When Cs2In6Ge3Te14 in P-3m1, #164 is calculated with r2SCAN+rVV10, the average partial charge on cesium by Bader partitioning is 0.84 e, the average partial charge on indium by Bader partitioning is 0.79 e, the average partial charge on germanium by Bader partitioning is 0.39 e and the average partial charge on tellurium by Bader partitioning is -0.54 e.